Simulation summary

crystal & theory & remark & segregation energy from the same defect in bulk TiN (negative if bound) [eV] \\
\hline
diffusion of the pair of substitutional Cu and a vacancy on Ti sites along the Σ3 (111)[1-10] symmetric tilt grain boundary in rock-salt TiN & PBEsol & not checked against measurements & 0.12 \\